* C9H9ClN2O2 (space group P-1): r2SCAN+rVV10 gap slope with pressure -91.1 meV/GPa, calculated gap slope with log volume 1.28 eV, calculated least direct gap slope with log volume 1.03 eV, hydrostatic bulk modulus 14.0 GPa
* C$_8$H$_{22}$I$_6$N$_2$ (space group P-1, no. 2): r2SCAN+rVV10 gap slope with pressure -136 meV/GPa, calculated gap slope with log volume 1.35 eV, calculated least direct gap slope with log volume 1.37 eV, hydrostatic bulk modulus 9.9 GPa
* alpha-BaZn$_2$P$_2$: r2SCAN gap slope with pressure -37.4 meV/GPa, calculated gap slope with log volume 2.51 eV, calculated least direct gap slope with log volume 2.51 eV, hydrostatic bulk modulus 67.0 GPa
* rock-salt silver monobromide: r2SCAN gap slope with pressure -0.6 meV/GPa, calculated gap slope with log volume 0.03 eV, calculated least direct gap slope with log volume -3.61 eV, hydrostatic bulk modulus 45.3 GPa [lab value: bulk modulus = 40.7 GPa (298 K, adiabatic); AgBr (phase not stated): pressure slope of the gap = -15.1 meV/GPa (7 K, indirect exciton gap, resonant Raman scattering)]